Crystal; Symmetry; System; Functional; Remark; Δρ⊥/ρ0 (orbital, averaged over three axes, Bλ = 100 T·nm) [%]; Δρ⊥/ρ0 (orbital, averaged over three axes, Bλ = 1000 T·nm) [%]; Orbital LMR at B × MFP = 100 T nm (mean of three axes) [%]; Orbital LMR at B × MFP = 1000 T nm (mean of three axes) [%]
BaIr2Si2; P21/c; r2SCAN structure, axes b < c < a; r²SCAN + SOC + Boltzmann transport with a constant mean free path; not checked against measurements; 1.6; 53; 0.58; 14
Nb5Pd4P4; No. 87; cell and coordinates from the r²SCAN meta-GGA; PBEsol + Boltzmann transport with a constant mean free path; not checked against measurements; 2.9; 72; 1.2; 23
Au2HfAl; No. 225; cell and coordinates from the r²SCAN meta-GGA; PBEsol + Boltzmann transport with a constant mean free path; "not checked against measurements; the lattice has imaginary phonons at 295 K in one or more functionals"; 0.51; 8.0; 0.31; 6.2
LiIn; Fd-3m; r2SCAN structure; r²SCAN + SOC + Boltzmann transport with a constant mean free path; "not checked against measurements; the lattice has imaginary phonons at 295 K in one or more functionals"; 4.2; 140; 2.5; 58
Y2Pt; No. 62; r2SCAN-optimized geometry with lattice parameters b < a < c; HSE06 + Boltzmann transport with a constant mean free path; not checked against measurements; 2.4; 52; 0.86; 14
Li8Pb3; No. 166; cell and coordinates from the r²SCAN meta-GGA; r²SCAN + SOC + Boltzmann transport with a constant mean free path; not checked against measurements; 0.99; 43; 0.44; 20
Hf2Pd; No. 227; cell and coordinates from the r²SCAN meta-GGA; LAK + Boltzmann transport with a constant mean free path; "not checked against measurements; it has a gap, or nearly one, in some functional, so may be no metal"; 3.5; 81; 1.6; 13
C36 TiCr2; P63/mmc; r2SCAN structure; r²SCAN + Boltzmann transport with a constant mean free path; not checked against measurements; 2.1; 39; 0.69; 9.6
NiAs-type IrSn; -; cell and coordinates from the r²SCAN meta-GGA; r²SCAN + Boltzmann transport with a constant mean free path; not checked against measurements; 1.1; 26; 0.48; 10
Zr5Sn4; No. 193; cell and coordinates from the r²SCAN meta-GGA; r²SCAN + SOC + Boltzmann transport with a constant mean free path; not checked against measurements; 5.1; 94; 1.8; 24
Chevrel-phase SnMo6S8; -; cell and coordinates from the r²SCAN meta-GGA; PBEsol + Boltzmann transport with a constant mean free path; not checked against measurements; 2.0; 51; 1.3; 26
Au2Ga; No. 36; after r2SCAN structural relaxation, unit cell with a < c < b; PBEsol + Boltzmann transport with a constant mean free path; not checked against measurements; 3.8; 97; 2.0; 33
LaAl4; No. 139; cell and coordinates from the r²SCAN meta-GGA; HSE06 + Boltzmann transport with a constant mean free path; not checked against measurements; 1.6; 35; 0.61; 13
orthorhombic tantalum nickel selenide; -; r2SCAN-optimized geometry with lattice parameters a < b < c; PBEsol + Boltzmann transport with a constant mean free path; "not checked against measurements; without dispersion, so weakly bound layers or chains may lie too far apart"; 7.6; 120; 4.7; 38
BaAu2; No. 191; cell and coordinates from the r²SCAN meta-GGA; r²SCAN + Boltzmann transport with a constant mean free path; not checked against measurements; 1.3; 42; 0.79; 12
AuSn2; No. 61; r2SCAN-optimized geometry with lattice parameters a < b < c; LAK + Boltzmann transport with a constant mean free path; not checked against measurements; 7.2; 150; 3.1; 36
Mo3CoB3; No. 63; r2SCAN-optimized geometry with lattice parameters a < b < c; r²SCAN + SOC + Boltzmann transport with a constant mean free path; not checked against measurements; 3.9; 86; 1.6; 24
W2NiB2; Immm; r2SCAN structure, axes a < b < c; r²SCAN + Boltzmann transport with a constant mean free path; not checked against measurements; 3.3; 79; 1.5; 28
Pb2Bi2Te5; No. 164; cell and coordinates from the r²SCAN meta-GGA; PBEsol + Boltzmann transport with a constant mean free path; "not checked against measurements; without dispersion, so weakly bound layers or chains may lie too far apart; its Fermi surface is small, so slight doping could change this greatly; it has a gap, or nearly one, in some functional, so may be no metal"; 20; 450; 15; 140
1T-Nb2CS2; -; cell and coordinates from the r²SCAN meta-GGA; PBEsol + Boltzmann transport with a constant mean free path; "not checked against measurements; without dispersion, so weakly bound layers or chains may lie too far apart"; 1.6; 53; 1.1; 19
ullmannite-type NiSbSe; -; cell and coordinates from the r²SCAN meta-GGA; r²SCAN + SOC + Boltzmann transport with a constant mean free path; not checked against measurements; 1.8; 57; 0.79; 19
V2Al5Ge5; No. 63; after r2SCAN structural relaxation, unit cell with a < c < b; r²SCAN + SOC + Boltzmann transport with a constant mean free path; not checked against measurements; 2.9; 67; 0.65; 10
BaCuAs; No. 194; cell and coordinates from the r²SCAN meta-GGA; r²SCAN + Boltzmann transport with a constant mean free path; "not checked against measurements; without dispersion, so weakly bound layers or chains may lie too far apart; its Fermi surface is small, so slight doping could change this greatly; it has a gap, or nearly one, in some functional, so may be no metal"; 2.9; 200; 0.091; 1.7
SrIn3; No. 194; cell and coordinates from the r²SCAN meta-GGA; r²SCAN + SOC + Boltzmann transport with a constant mean free path; not checked against measurements; 3.2; 83; 1.1; 18